Calculated properties

amorphous HfO₂ with 6.7 OH/nm², reaction C2F3O2* + H2O → CF3COOH + OH* at a full inhibitor layer of CF3COOH (bound by CF3COOH + OH* → C2O2F3* + H2O; 4.2 per nm²), 10 Pa gas pressure, 1.19 nm² cell by transition-state theory on rev-vdW-DF2//r2SCAN+rVV10 (remark: r2SCAN+rVV10 missed its lab check on layers' densities and losses; a higher saddle may lie on the way; an upper limit; one patch of a glass that a learned potential made; the loss may only thin the layer) => common logarithm of the net per-site reaction rate in s⁻¹ at 150 °C, competition from other reactions ignored -5.7, common logarithm of the net per-site reaction rate in s⁻¹ at 250 °C, competition from other reactions ignored -4.3, common logarithm of the net per-site reaction rate in s⁻¹ at 350 °C, competition from other reactions ignored -3.5, common logarithm of the net per-site reaction rate in s⁻¹ at 450 °C, competition from other reactions ignored -2.9
clean TiN(100), reaction Ru(chd)(CO)3 → Ru(chd)(CO)2* + CO* (Ru(chd)(CO)3 = tricarbonyl(1,3-cyclohexadiene)ruthenium) at a full inhibitor layer of trimethoxy(propyl)silane (bound by Si(nPr)(OMe)3 → SiC5H13O2* + CH3O*; 1.7 per nm²), less one molecule per cell,, lateral cell area: 1.78 nm² by r2SCAN+rVV10 (remark: not checked against measurements) => transition-state level, with the zero of energy at the separated reactants -0.36 eV, activation energy from the adsorbed state 0.70 eV, shift of the transition-state energy by the inhibitor, inhibited less uninhibited surface, each at its best site 0.56 eV, energy change of reaction from isolated reactants to adsorbed products -0.81 eV